At the DFT-r2SCAN level, Ba2GaSi in Amm2 shows an incompressibility K of 27.6 GPa.
At the DFT-r2SCAN level, Au2P7 in C2/m shows an incompressibility K of 68.1 GPa.
At the DFT-r2SCAN level, hexagonal Zn2PdLa6 in P-62m, #189 shows an incompressibility K of 31.8 GPa.
According to DFT-r2SCAN, monoclinic Pt6Ni2Ta in C2/m, #12 has an incompressibility K of 254 GPa.
According to r²SCAN+rVV10, monoclinic C16H14Cl2Cu2N2O2 in P2_1/c, #14 has an incompressibility K of 17.7 GPa.
At the DFT-r2SCAN level, rhombohedral Mg3SnC4O12 in R32, #155 shows an incompressibility K of 100 GPa.
According to DFT-r2SCAN, orthorhombic Pt2La5Si2 in Cmce, #64 has an incompressibility K of 65.6 GPa.
According to DFT-r2SCAN, tetragonal CuMoTi6 in I4/mmm, #139 has an incompressibility K of 119 GPa.